Computed values

Calculations on gaseous BFCl2 (name: dichlorofluoroborane) with binary-encounter-Bethe (BEB) theory on Hartree-Fock orbitals with an ωB97M-V threshold (remark: not checked against measurements) yield a total electron-impact ionization cross section at 15 eV of 0.523 Å², a total electron-impact ionization cross section at 20 eV of 2.18 Å², a total electron-impact ionization cross section at 30 eV of 4.87 Å², a total electron-impact ionization cross section at 50 eV of 7.32 Å², a total electron-impact ionization cross section at 70 eV of 7.99 Å² and a total electron-impact ionization cross section at 100 eV of 7.94 Å².
Calculations on gaseous BOBr (name: bromooxoboron) with binary-encounter-Bethe (BEB) theory on Hartree-Fock orbitals with an ωB97M-V threshold (remark: not checked against measurements) yield a total electron-impact ionization cross section at 15 eV of 0.529 Å², a total electron-impact ionization cross section at 20 eV of 1.92 Å², a total electron-impact ionization cross section at 30 eV of 3.97 Å², a total electron-impact ionization cross section at 50 eV of 5.73 Å², a total electron-impact ionization cross section at 70 eV of 6.17 Å² and a total electron-impact ionization cross section at 100 eV of 6.09 Å².
Calculations on gaseous GeF4(NH3) (name: amminetetrafluorogermanium) with binary-encounter-Bethe (BEB) theory on Hartree-Fock orbitals with an ωB97M-V threshold (remark: not checked against measurements) yield a total electron-impact ionization cross section at 15 eV of 0.0806 Å², a total electron-impact ionization cross section at 20 eV of 0.818 Å², a total electron-impact ionization cross section at 30 eV of 3.57 Å², a total electron-impact ionization cross section at 50 eV of 6.67 Å², a total electron-impact ionization cross section at 70 eV of 8.01 Å² and a total electron-impact ionization cross section at 100 eV of 8.63 Å².
With binary-encounter-Bethe (BEB) theory on Hartree-Fock orbitals with an ωB97M-V threshold, we obtain for gaseous SnFCl3 (name: trichlorofluorotin) (remark: not checked against measurements) a total electron-impact ionization cross section at 15 eV of 0.700 Å², a total electron-impact ionization cross section at 20 eV of 3.52 Å², a total electron-impact ionization cross section at 30 eV of 7.68 Å², a total electron-impact ionization cross section at 50 eV of 11.3 Å², a total electron-impact ionization cross section at 70 eV of 12.1 Å² and a total electron-impact ionization cross section at 100 eV of 11.9 Å².